Calculated properties

Sc2(SeO3)3·3H2O (space group R3c, #161) was studied in r2SCAN, where its elastic stiffness constant C11 equals 74.0 GPa, its elastic stiffness constant C12 equals 28.2 GPa, its elastic stiffness constant C13 equals 24.7 GPa, its elastic stiffness constant C33 equals 54.8 GPa, its elastic stiffness constant C44 equals 31.0 GPa and its elastic stiffness constant C14 equals -8.4 GPa. Hole carriers in SnCuSbSe3 (space group P21/m, #11) was studied in HSE06 + SOC, where its 600 K Seebeck coefficient when doped to 1e+18 carriers per cubic centimeter equals 544 μV K⁻¹, its 600 K Seebeck coefficient when doped to 1e+19 carriers per cubic centimeter equals 389 μV K⁻¹, its 600 K Seebeck coefficient when doped to 1e+20 carriers per cubic centimeter equals 201 μV K⁻¹ and its 600 K Seebeck coefficient when doped to 1e+21 carriers per cubic centimeter equals 71 μV K⁻¹. Within r2SCAN+rVV10, CsAs4O6I (space group P6/mmm, #191) (at T = 600 K) is found to have a median MFP of heat-carrying phonons of 5.6 nm, a median group velocity of heat-carrying phonons of 2.7 km/s and a median relaxation time of heat-carrying phonons of 1.9 ps. Within r2SCAN, MoSc2O6 (space group P42/mnm, #136) is found to have a vibrational free energy at 50 K of 69 meV/atom, a vibrational free energy at 100 K of 68 meV/atom, a vibrational free energy at 200 K of 60 meV/atom, a vibrational free energy at 298 K of 46 meV/atom, a vibrational free energy at 600 K of -35 meV/atom and a vibrational free energy at 1000 K of -197 meV/atom.